Computed values

[PBEsol ΔSCF on r2SCAN+rVV10 geometries] bare Cu(100) slab, surface Cu atom (bonded to H and 8 Cu, and to Si of the adsorbate; 0.1 Å above the adsorbate-free surface's top heavy atom; one of 2 alike) beside intact adsorbed SiH4, at a coverage of 0.99/nm² (remark: its lab check passed, but had no case like this; at best metastable, as a reacted form is lower): Cu 2p3/2 BE (vs. EF, one-point calibration to experiment) = 933.22 eV, EB(Cu 2p3/2) − EB(substrate Cu 2p3/2) = 0.40 eV